formula & case & method & Wiberg index of the zirconium–water bond \\
\hline
[Zr(C2H4NO2)2(OH)2(H2O)]⁰(aq) & capped octahedral, singlet, ligand bound by 2 amine N and 2 carboxyl O; ligand, in any protonation state: glycinate & ωB97M-V/SMD//B3LYP-D4 with no outer waters & 0.29 \\